Simulation summary

ordered In<sub>0.5</sub>Al<sub>2.5</sub>N<sub>2</sub>As [R3], neutral As monovacancy (next to 4 Al), 48-atom cell, from the pure elements; SCAN (remark: doubtful: it includes the strain energy of another functional's geometry); formation energy: 3.26 eV
Cu<sub>2</sub>Pt<sub>9</sub>W [P4/mmm], neutral Pt monovacancy (site 1 of 4), 48-atom cell, from the pure elements; DFT-r2SCAN; formation energy: 1.16 eV
Al<sub>3</sub>MnSc<sub>3</sub>Si<sub>2</sub> [P31m], neutral Sc monovacancy, 27-atom cell, from the pure elements; DFT-r2SCAN (remark: not the ground state); formation energy: 2.95 eV
Ga<sub>5</sub>InP<sub>6</sub> [P2], neutral P monovacancy (next to 3 Ga and 1 In), 24-atom cell, from the pure elements; DFT-PBEsol; formation energy: 2.77 eV
O<sub>9</sub>Pb<sub>2</sub>SrTi<sub>3</sub> [Pm], neutral Ti monovacancy (site 2 of 3), 30-atom cell, from the pure elements; DFT-r2SCAN; formation energy: 12.43 eV
Hf2Zr2S5Se3 [P3m1], neutral S vacancy (site 2 of 5), 36-atom cell, from the pure elements; DFT-PBEsol (remark: doubtful: it includes the strain energy of another functional's geometry); formation energy: 3.83 eV
Nb4InGaC2 [P-6m2], neutral Ar interstitial, 32-atom cell, from the pure elements; DFT-r2SCAN; formation energy: 7.08 eV
As<sub>4</sub>P<sub>3</sub>SY<sub>8</sub> [R-3m], neutral Y monovacancy (next to 3 As, 2 P and 1 S), 32-atom cell, from the pure elements; DFT-HSE06 (remark: doubtful: it includes the strain energy of another functional's geometry); formation energy: 6.01 eV
Al<sub>3</sub>Sb<sub>3</sub>Ti<sub>10</sub> [P-62m], neutral Sb-on-Al antisite defect, 32-atom cell, from the pure elements; DFT-PBEsol; formation energy: -0.69 eV
Ba<sub>2</sub>O<sub>6</sub>PbSc [Fm-3m], neutral Sc monovacancy, 40-atom cell, from the pure elements; vdW-DF2 (remark: doubtful: it includes the strain energy of another functional's geometry); formation energy: 13.66 eV
Mn [Cmcm], neutral H at an interstitial site, 24-atom cell, from the pure elements; DFT (LDA) (remark: doubtful: it includes the strain energy of another functional's geometry); formation energy: -0.48 eV
La5Pt2Sn [Fmmm], neutral La-on-Pt antisite (site 1 of 2), 32-atom cell, from the pure elements; PET-OMAD-S (machine-learned potential); formation energy: 2.96 eV
AlMoNi<sub>6</sub> [P4/mmm], neutral Mo-on-Al antisite defect, 32-atom cell, from the pure elements; DFT-HSE06 (remark: doubtful: it includes the strain energy of another functional's geometry); formation energy: 3.73 eV
Au<sub>6</sub>CuPd [P4/mmm], neutral Au-on-Cu antisite defect, 32-atom cell, from the pure elements; SevenNet-0 (machine-learned potential); formation energy: 0.14 eV
Al<sub>5</sub>PdY<sub>3</sub> [P31m], neutral Al monovacancy (6-fold site), 27-atom cell, from the pure elements; vdW-DF2 (remark: doubtful: it includes the strain energy of another functional's geometry); formation energy: 1.86 eV
MgSc<sub>2</sub>Se<sub>4</sub> spinel, neutral Sc monovacancy, 28-atom cell, from the pure elements; rSCAN (remark: doubtful: it includes the strain energy of another functional's geometry); formation energy: 7.51 eV
AlAu<sub>2</sub>Sr<sub>2</sub> [C2/m], neutral Al monovacancy, 30-atom cell, from the pure elements; DFT-PBEsol; formation energy: 0.97 eV
BaAgO2 [P4/mmm], neutral Ag-on-Ba antisite, 32-atom cell, from the pure elements; mBEEF (remark: doubtful: it includes the strain energy of another functional's geometry); formation energy: 6.87 eV
B<sub>2</sub>CrO<sub>6</sub>Zn [R-3], neutral Zn monovacancy, 40-atom cell, from the pure elements; DFT-r2SCAN; formation energy: 5.48 eV
Al<sub>4</sub>Co<sub>2</sub>Rh [R-3m], neutral Co monovacancy, 28-atom cell, from the pure elements; DFT-HSE06 (remark: doubtful: it includes the strain energy of another functional's geometry); formation energy: -0.15 eV
Sr2ScRuO6 [R-3], neutral Ru-on-Sr antisite, 30-atom cell, from the pure elements; SevenNet-0 (machine-learned potential) (remark: not the ground state); formation energy: 6.31 eV
AgSnF6 [P-1], neutral Sn vacancy, 32-atom cell, from the pure elements; DFT (LDA) (remark: doubtful: it includes the strain energy of another functional's geometry); formation energy: 11.25 eV
ordered In<sub>0.5</sub>Al<sub>0.5</sub>As<sub>0.625</sub>Sb<sub>0.375</sub> [Cm], neutral Sb monovacancy (next to 1 Al and 3 In), 32-atom cell, from the pure elements; DFT-PBEsol (remark: doubtful: it relaxed to a cell whose proportions differ from the given one's by over 8%); formation energy: 1.92 eV
C<sub>2</sub>MoSi [P1], neutral Si monovacancy (site 1 of 3), 24-atom cell, from the pure elements; DFT-PBEsol (remark: doubtful: it relaxed to a cell whose proportions differ from the given one's by over 8%); formation energy: 5.16 eV
Hf2ZrTi2S10 [P-3m1], neutral Ti vacancy, 45-atom cell, from the pure elements; HSE06+D3(BJ) (remark: doubtful: it includes the strain energy of another functional's geometry); formation energy: 5.92 eV
In<sub>6</sub>P<sub>5</sub>Sb [P3m1], neutral P monovacancy (site 5 of 5), 36-atom cell, from the pure elements; SCAN+rVV10 (remark: doubtful: it includes the strain energy of another functional's geometry); formation energy: 1.83 eV
K2ScRuO6 [Fm-3m], neutral O vacancy, 40-atom cell, from the pure elements; mBEEF (remark: doubtful: it includes the strain energy of another functional's geometry); formation energy: 1.65 eV
Au<sub>14</sub>CuGe [Amm2], neutral Cu-on-Au antisite defect (site 2 of 7), 32-atom cell, from the pure elements; DFT-r2SCAN; formation energy: 0.11 eV
Sr4Au3Bi [I4/mmm], neutral Sr vacancy, 32-atom cell, from the pure elements; DFT-r2SCAN; formation energy: 1.79 eV
ordered ZnS<sub>0.25</sub>Se<sub>0.75</sub> [Cm], neutral Zn monovacancy (site 2 of 4), 32-atom cell, from the pure elements; PET-OMAD-S (machine-learned potential); formation energy: 3.31 eV
Fe<sub>2</sub>LiN<sub>3</sub>Sr<sub>2</sub> [C2/c], neutral Fe-on-Sr antisite defect, 32-atom cell, from the pure elements; PET-OMat-S (machine-learned potential); formation energy: 3.61 eV
GaMoNi<sub>14</sub> [P4/mmm], neutral Ni monovacancy (site 2 of 5), 32-atom cell, from the pure elements; DFT-PBEsol; formation energy: 1.41 eV